First-principles data

According to PBEsol on HSE06 geometries, Co at an interstitial site in silicon (charge +1, spin 1, about Td symmetry, nucleus: Si with 4 Si at 2.36 to 2.39 Å and 1 Co at 2.74 Å, 2.74 Å from the atom with the most spin, mean of 6 alike) has a ∫(ρ↑ − ρ↓) dV over the atom's Voronoi cell of 0.011 electrons.
According to DD-PBE0 on HSE06 geometries, interstitial Cu in α-quartz SiO2 [P3221] (charge +2, spin 1/2, about C1 symmetry, nucleus: Si with 4 O at 1.57 to 1.69 Å, 2.76 Å from the atom with the most spin, the higher in isotropic coupling's size of 2 such) has a ∫(ρ↑ − ρ↓) dV over the atom's Voronoi cell of 0.000 electrons.
At the r2SCAN on HSE06 geometries level, interstitial F next to interstitial O in 4H-SiC [P63mc] (4H polytype, charge 0, spin 1/2, about Cs symmetry, nucleus: Si with 1 O at 1.75 Å, 1 F at 1.80 Å and 3 C at 1.89 Å, 2.72 Å from the atom with the most spin) (remark: this charge is never the stable one) shows a ∫(ρ↑ − ρ↓) dV over the atom's Voronoi cell of 0.019 electrons.
At the r2SCAN on HSE06 geometries level, F on O's site next to interstitial H in monoclinic HfO2 [P21/c] (charge +1, spin 1/2, on the O site with 3 Hf at a mean 2.08 Å, about C1 symmetry, nucleus: Hf with 7 O at 2.10 to 2.23 Å and 1 H at 2.34 Å, with the most spin) (remark: this charge is never the stable one) shows a ∫(ρ↑ − ρ↓) dV over the atom's Voronoi cell of 0.278 electrons.
At the DD-PBE0 on HSE06 geometries level, a Si-on-N antisite in beta-silicon nitride (charge 0, spin 1/2, on the N site with 3 Si at a mean 1.73 Å, about C3h symmetry, nucleus: Si with 3 N at 1.72 to 1.73 Å and 1 Si at 2.12 Å, 2.12 Å from the atom with the most spin, mean of 3 alike) (remark: this charge is never the stable one) shows a ∫(ρ↑ − ρ↓) dV over the atom's Voronoi cell of 0.027 electrons.
At the HSE06 level, a vacancy on the N sublattice in disilicon dinitride oxide [#36] (charge +2, spin 1/2, about C1 symmetry, nucleus: Si with 1 O at 1.59 Å and 2 N at 1.69 to 1.70 Å, with the most spin) (remark: this charge is never the stable one) shows a ∫(ρ↑ − ρ↓) dV over the atom's Voronoi cell of 0.357 electrons, a s-orbital spin population in the atom's PAW sphere of 0.028 electrons, a l = 1 component of the spin population in the atom's PAW sphere of 0.079 electrons and a d contribution to the site's PAW-sphere spin magnetisation of 0.017 electrons.
According to PBEsol on HSE06 geometries, F at an interstitial site in gallium nitride (charge 0, spin 1/2, about Cs symmetry, nucleus: F with 1 Ga at 1.87 Å and 1 N at 2.14 Å, part of the defect, 2.14 Å from the atom with the most spin) (remark: this charge is never the stable one) has a ∫(ρ↑ − ρ↓) dV over the atom's Voronoi cell of 0.090 electrons.
According to DD-PBE0 on HSE06 geometries, a complex of a vacancy on the Si sublattice and a vacancy on the Ge sublattice in zinc-blende SiGe (an ordered alloy, charge -3, spin 1/2, about C1 symmetry, nucleus: Ge with 3 Si at 2.42 to 2.44 Å, with the most spin) (remark: sensitive to the k-mesh) has a ∫(ρ↑ − ρ↓) dV over the atom's Voronoi cell of 0.209 electrons.
At the DD-PBE0 on HSE06 geometries level, substitutional Al on the La site in hexagonal lanthanum oxide (charge +1, spin 1/2, about Cs symmetry, nucleus: La with 7 O at 2.34 to 2.80 Å, 2.8 Å from the atom with the most spin, mean of 2 alike) shows a ∫(ρ↑ − ρ↓) dV over the atom's Voronoi cell of -0.005 electrons.